First-principles data

PBEsol run on TaMoN2 (space group P-3m1), (10-10) surface, 5.0 Å film (remark: doubtful) finished: D(E) averaged from about 0.2 eV below to about 0.2 eV above EF = 0.340 states/eV per atom
PBE run on ordered YAlGe₀.₅Si₀.₅ (010) surface (space group Amm2), slab thickness = 6.0 Å (remark: doubtful) finished: D(E) averaged from about 0.2 eV below to about 0.2 eV above EF = 0.534 states/eV per atom
r2SCAN+SOC run on Si₆C₃SnGe₂ (010) surface (space group Cm), slab thickness = 16.2 Å finished: D(E) averaged from about 0.2 eV below to about 0.2 eV above EF = 0.175 states/eV per atom
r2SCAN+D3(BJ) run on NbWSe₄ (niobium tungsten selenide) (space group Cm), free-standing 2D crystal, 2-layer stack finished: D(E) averaged from about 0.2 eV below to about 0.2 eV above EF = 0.474 states/eV per atom
LDA run on FeSb2, (010) film, about 13 Å thick, with As for the outermost Sb finished: D(E) averaged from about 0.2 eV below to about 0.2 eV above EF = 0.667 states/eV per atom, spin polarization near EF = -12.55 %, largest single-site spin moment (m_max) = 0.964 Bohr magnetons
r2SCAN run on Pd3Ag (space group I4/mmm), (100) surface, 7.8 Å film (remark: doubtful) finished: D(E) averaged from about 0.2 eV below to about 0.2 eV above EF = 1.118 states/eV per atom
LDA run on Rh-Cu-Al compound RhCuAl₂ (space group P4/mmm), (110)-oriented surface, slab thickness = 6.3 Å finished: D(E) averaged from about 0.2 eV below to about 0.2 eV above EF = 0.434 states/eV per atom
r2SCAN run on Mg-Ag compound Mg₂Ag, slab cut parallel to the (001) plane, ≈10 Å thick, Mg → Li substitution at the outermost Mg sites (remark: doubtful) finished: D(E) averaged from about 0.2 eV below to about 0.2 eV above EF = 0.325 states/eV per atom
LDA run on Co-Fe compound CoFe, slab cut parallel to the (110) plane, ~8 Å thick finished: D(E) averaged from about 0.2 eV below to about 0.2 eV above EF = 0.831 states/eV per atom, spin polarization near EF = -62.11 %, largest single-site spin moment (m_max) = 2.763 Bohr magnetons
PBE run on Sb, (10-11) film, about 11 Å thick (remark: doubtful: a label or description may not fit the structure that was computed) finished: D(E) averaged from about 0.2 eV below to about 0.2 eV above EF = 0.148 states/eV per atom
PBEsol run on W-Mo compound WMo₂ (space group Cmmm), (010)-oriented surface, slab thickness = 6.7 Å finished: D(E) averaged from about 0.2 eV below to about 0.2 eV above EF = 0.864 states/eV per atom
PBEsol run on hexagonal close-packed osmium (101̄0) surface, slab thickness = 14.2 Å finished: D(E) averaged from about 0.2 eV below to about 0.2 eV above EF = 0.962 states/eV per atom
rev-vdW-DF2 run on 2H-tantalum(IV) sulfide, free-standing 2D crystal, 4-layer stack finished: D(E) averaged from about 0.2 eV below to about 0.2 eV above EF = 0.753 states/eV per atom
PBEsol run on ordered PtGe₀.₅Si₀.₅ (space group P2₁/m) finished: D(E) averaged from about 0.2 eV below to about 0.2 eV above EF = 0.264 states/eV per atom
PBEsol run on Cu-Zn compound Cu₆Zn (space group C2/m), (100)-oriented surface, slab thickness = 15.4 Å (remark: doubtful) finished: D(E) averaged from about 0.2 eV below to about 0.2 eV above EF = 0.305 states/eV per atom
PBE run on NaMnH₄ (sodium manganese hydride) (space group Cmmm), (010)-oriented surface, slab thickness = 10.2 Å finished: D(E) averaged from about 0.2 eV below to about 0.2 eV above EF = 0.218 states/eV per atom, spin polarization near EF = -72.23 %, largest single-site spin moment (m_max) = 2.876 Bohr magnetons
rev-vdW-DF2 run on MoReS₄ (molybdenum rhenium sulfide) (space group C2/m), free-standing 2D crystal, 2-layer stack finished: D(E) averaged from about 0.2 eV below to about 0.2 eV above EF = 0.485 states/eV per atom
rev-vdW-DF2 run on Sn5Sb (space group Cm), (010) surface, 12.1 Å film (remark: doubtful) finished: D(E) averaged from about 0.2 eV below to about 0.2 eV above EF = 0.414 states/eV per atom
r2SCAN run on In3GaTe4 (space group P-1) finished: D(E) averaged from about 0.2 eV below to about 0.2 eV above EF = 0.415 states/eV per atom
RPBE run on Cs2ZrPAs (space group Immm), (010) surface, 5.3 Å film finished: D(E) averaged from about 0.2 eV below to about 0.2 eV above EF = 1.023 states/eV per atom
optB88-vdW run on hcp Pb (space group P63/mmc), (0001) surface, 14.6 Å film finished: D(E) averaged from about 0.2 eV below to about 0.2 eV above EF = 0.698 states/eV per atom
PBE run on rutile VO2 (space group P42/mnm), (100) surface, 9.1 Å film finished: D(E) averaged from about 0.2 eV below to about 0.2 eV above EF = 0.401 states/eV per atom, spin polarization near EF = 99.64 %, largest single-site spin moment (m_max) = 1.361 Bohr magnetons
PBE run on IrWO₅ (iridium tungsten oxide) (space group Amm2), (110)-oriented surface, slab thickness = 4.1 Å finished: D(E) averaged from about 0.2 eV below to about 0.2 eV above EF = 0.399 states/eV per atom
RPBE run on Ni-Fe compound NiFe (space group P6̄m2), (112̄0)-oriented surface, slab thickness = 4.9 Å finished: D(E) averaged from about 0.2 eV below to about 0.2 eV above EF = 0.959 states/eV per atom, spin polarization near EF = -62.94 %, largest single-site spin moment (m_max) = 3.091 Bohr magnetons
optB88-vdW run on LaYSi (lanthanum yttrium silicide) (space group I4/mmm) finished: D(E) averaged from about 0.2 eV below to about 0.2 eV above EF = 1.279 states/eV per atom
LDA run on manganese(II) sulfide (001) surface (space group Fm3̄m), slab thickness = 7.4 Å (remark: not the ground state) finished: D(E) averaged from about 0.2 eV below to about 0.2 eV above EF = 0.923 states/eV per atom, spin polarization near EF = -24.24 %, largest single-site spin moment (m_max) = 3.578 Bohr magnetons
r2SCAN+SOC run on TaSi2, (0001) film, about 11 Å thick, with Nb for the outermost Ta finished: D(E) averaged from about 0.2 eV below to about 0.2 eV above EF = 0.665 states/eV per atom
PBEsol run on Tl-Bi compound TlBi (space group F4̄3m), (110)-oriented surface, slab thickness = 9.7 Å (remark: doubtful: the cells may differ in a second way, such as a distortion that only some of them made, so their differences needn't come from the stated change) finished: D(E) averaged from about 0.2 eV below to about 0.2 eV above EF = 0.139 states/eV per atom
optB88-vdW run on HfSnSe2Te2 (space group Pm), sheet, 1 layer finished: D(E) averaged from about 0.2 eV below to about 0.2 eV above EF = 0.248 states/eV per atom
PBEsol run on PtCuGaAs (platinum copper gallium arsenide) (space group P3m1), (112̄0)-oriented surface, slab thickness = 5.7 Å finished: D(E) averaged from about 0.2 eV below to about 0.2 eV above EF = 0.322 states/eV per atom
PBE+D3(BJ) run on nickel(II) selenide (space group P4/nmm), free-standing 2D crystal, 1-layer (remark: doubtful) finished: D(E) averaged from about 0.2 eV below to about 0.2 eV above EF = 1.408 states/eV per atom
PBE+D3(BJ) run on ReMo₂S₅Se (space group Cm), free-standing 2D crystal, 1-layer finished: D(E) averaged from about 0.2 eV below to about 0.2 eV above EF = 0.491 states/eV per atom